formula  system  functional  remark  result
Mo(100) + 20.2 F/nm² (adsorbed on the bare surface)  0.79 nm² slab cell  r2SCAN+rVV10  a rebuilt layer, which a real surface needn't reach; from a provisional projection; r2SCAN+rVV10's magnetism here may be an artefact  ⟨ICOHP⟩ of F–Mo bonds, added F bound to 2 Mo -2.96 eV; average F–Mo ICOBI of added F atoms coordinated to 2 Mo 0.33
(010)-oriented α-MoO3 with 7.0 HF/nm² adsorbed on a previously adsorbate-free surface  1.29 nm² slab cell  r2SCAN+rVV10  a rebuilt layer, which a real surface needn't reach; from a provisional projection; the slab may be too thin  ⟨ICOHP⟩ of F–Mo bonds, added F bound to 1 Mo -5.79 eV; average F–Mo ICOBI of added F atoms coordinated to 1 Mo 0.73